Simulation summary

At the GGA-PBEsol level, the (110) surface of nickel(II) tungstate in P2/c (film thickness 10.6 Å) (remark: not the ground state) shows an electron affinity of 6.86 eV.
According to r²SCAN, the (110) surface of zinc-blende ZnPo (film thickness 6.7 Å) has an electron affinity of 3.56 eV.
According to r2SCAN+SOC, the (11-20) surface of BaAgP in P63/mmc (6.6 Å film) has an electron affinity of 3.24 eV.
According to HSEsol, the (001) surface of Gd2ZrO5 in Cmcm (5.4 Å film) has an electron affinity of 1.16 eV.
According to r2SCAN+D3(BJ), the (001) surface of Ba$_{2}$HfO$_{4}$ in I4/mmm (film thickness 13.3 Å) (remark: doubtful: the cell, or its vacuum, may be too small for this result) has an electron affinity of 0.57 eV.
At the LDA+U level, an isolated sheet of MnAs$_{2}$F$_{12}$ shows an electron affinity of 6.03 eV.
According to rev-vdW-DF2, the (010) surface of CsPdBr$_{3}$ in C2/m (film thickness 10.7 Å) has an electron affinity of 4.78 eV.
At the PBEsol+D3(BJ) level, the (010) surface of Ag2Se in Pnma (4.8 Å film) shows an electron affinity of 3.49 eV.
At the GGA-PBEsol level, the (11$\bar{2}$0) surface of SnHgS$_{2}$ in R$\bar{3}$m (film thickness 5.4 Å) shows an electron affinity of 4.55 eV.
At the HSE level, the (110) surface of SrLaCoH6 in F-43m (10.3 Å film) (remark: doubtful) shows an electron affinity of 2.63 eV.
At the GGA-PBEsol level, a (110) thin film of TiNiGe (~8 Å thick, indexed on the ordered crystal's axes) shows an electron affinity of 4.11 eV.
At the r²SCAN level, the (110) surface of Fr$_{4}$HfTe$_{4}$ in I$\bar{4}$2m (film thickness 5.5 Å) shows an electron affinity of 1.65 eV.
At the HISS level, selenium on the iodine site (Se$_{I}$) (next to 1 Bi, 4 I, 4 O and 4 Y) in a sheet of YBiO$_{2}$I$_{2}$ (on 1 of 8 sublattice sites) (remark: doubtful) shows an electron affinity of 5.97 eV.
According to HSE, the (100) surface of BaMgBiH in P4/nmm (9.4 Å film) has an electron affinity of 2.01 eV.
According to optB88-vdW, an isolated sheet of SnPtSe$_{4}$ in C2/m (1-layer) has an electron affinity of 4.76 eV.
At the DFT-LDA level, an isolated sheet of strontium dithionate shows an electron affinity of 2.61 eV.
At the DFT-LDA level, the (10$\bar{1}$0) surface of Cd$_{5}$ZnSe$_{6}$ in P31m (film thickness 19.1 Å) shows an electron affinity of 4.93 eV.
According to HSE, Sn substituting for Si in a sheet of SiTe2 (1 in 8) (remark: doubtful) has an electron affinity of 3.70 eV.
At the GGA-PBEsol level, the (11$\bar{2}$0) surface of Cd$_{3}$ZnS$_{3}$Te in P3m1 (film thickness 8.3 Å) shows an electron affinity of 4.03 eV.
According to HSE12, the (110) surface of Zn2PAt in I-42d (8.5 Å film) has an electron affinity of 3.24 eV.
According to HISS, a neutral Pb-on-Br antisite (next to 3 Pb) in a sheet of CaPb2Br6 (27-atom cell) (remark: doubtful) has an electron affinity of 4.47 eV.
According to r²SCAN, the (11$\bar{2}$0) surface of CsHSe in R3m (film thickness 14.0 Å) has an electron affinity of 1.42 eV.
At the SCAN+rVV10 level, the (100) surface of In$_{2}$GaP$_{2}$Sb in I$\bar{4}$m2 (film thickness 4.2 Å) shows an electron affinity of 4.00 eV.
At the r²SCAN level, the (11-20) surface of HfTeH2 in R3m (5.3 Å film) shows an electron affinity of 4.05 eV.
At the HSE level, the (110) surface of SiSn in P4$_{3}$22 (H-terminated 8.5 Å slab) shows an electron affinity of 3.43 eV.
According to N12, a (10-11) film of SiO2 (about 14 Å thick, with S for the outermost O) has an electron affinity of 5.02 eV.
At the HISS+SOC level, the (010) surface of PbGe$_{2}$F$_{6}$ in C2/m (film thickness 6.9 Å) (remark: doubtful: the cells may differ in a second way, such as a distortion that only some of them made, so their differences needn't come from the stated change) shows an electron affinity of 2.44 eV.
According to GGA-PBEsol, an isolated sheet of Mo$_{2}$SeS$_{3}$ (remark: doubtful) has an electron affinity of 4.25 eV.
According to HISS, the (010) surface of Ge5Si in P21/m (4.0 Å film, hydrogen-capped) has an electron affinity of 2.51 eV.
At the r²SCAN level, the (100) surface of Pb$_{5}$Se$_{4}$Te in Immm (film thickness 8.7 Å) shows an electron affinity of 3.53 eV.
According to BEEF-vdW, the (10$\bar{1}$0) surface of 2H-copper(I) aluminate (film thickness 12.3 Å) has an electron affinity of 3.57 eV.
According to HSE12, the (100) surface of SrInAlTe4 in P4/nbm (12.4 Å film) has an electron affinity of 4.04 eV.